Simulation summary

GeSiC2 (space group P-6m2), Ga on the Ge site, 1 in 9
functional: rev-vdW-DF2
substitution energy: 1.02 eV

Al3GaIn2N6 (space group P3m1), Si on the Al site (site 2 of 3), 1 in 9
functional: PET-OMat-S (machine-learned potential)
substitution energy: 1.10 eV